Simulation summary

- β-ZrF4(100) with one added ZrF4 unit, added Zr atom (originally bonded to 6 F) carrying 4 CF3COO (the surface has 4 F fewer), 1.54 nm² cell: r2SCAN+rVV10 (remark: a state may be metastable) Bader charge of the Zr atom 2.83 e, total Bader charge of the ligands -2.69 e, outward displacement of the Zr atom 0.24 Å, length of the Zr atom's shortest bond to the surface 2.06 Å, number of the Zr atom's remaining bonds to the surface 3
- fluorinated monoclinic ZrO2(-111), with 18.0 F per nm², top Zr atom (originally bonded to 6 F; already out on the surface, 6.4 Å from its lattice site) carrying 1 NH2 (the surface has 1 F fewer), in a rebuilt form of the surface, 1.33 nm² cell: r2SCAN+rVV10 (remark: includes a rearrangement of the surface; the surface has many rebuilt forms, and lower ones may exist; the surface is metastable, as it has a lower form) Bader charge of the Zr atom 2.77 e, total Bader charge of the ligands -0.52 e, outward displacement of the Zr atom -2.69 Å, length of the Zr atom's shortest bond to the surface 2.04 Å, number of the Zr atom's remaining bonds to the surface 6